DFT results

TaNbO2I6 (Cm)
functional: vdW-DF3-opt2
remark: doubtful
mean electron effective mass: 4.48 m_e

Pt2SSe (P-4m2), -2% uniaxial strain along [110]
functional: HSE06 hybrid DFT
remark: without LO-TO splitting
highest zone-center phonon frequency: 438 cm-1